{"formula": "β-Si3N4(0001) with surface densities of 6.0 nm⁻² for NH2 and 6.0 nm⁻² for NH", "case": "band of the symmetric N-H stretch of hydrogen-bonded NH2 bonded to Si (the higher in wavenumber of 2 such; 2 modes per cell) at the reacting site after the step N-MoF5* + N2H4 → N-MoF4(NHNH2)* + HF (earlier: MoF6 binds at N-H and loses F as HF; one surface proton had also moved), lateral cell size 1.5 nm²", "xc": "GGA-PBEsol", "remark": "such values missed their lab check in r2SCAN+rVV10; the product may have lower forms", "mean harmonic wavenumber weighted by IR intensity [cm^-1]": 3405}
{"formula": "α-cristobalite SiO2(101) surface with 4.9 single silanol groups per nm²", "case": "band of the O-H stretch of weakly hydrogen-bonded OH bonded to Si (2 modes per cell) at the reacting site before the step O-H* + HfBr4 → O-HfBr3* + HBr, lateral cell size 1.6 nm²", "xc": "r2SCAN+rVV10", "remark": "such values missed their lab check in r2SCAN+rVV10", "mean harmonic wavenumber weighted by IR intensity [cm^-1]": 3696, "harmonic wavenumber with deuterium substituted for hydrogen [cm^-1]": 2692}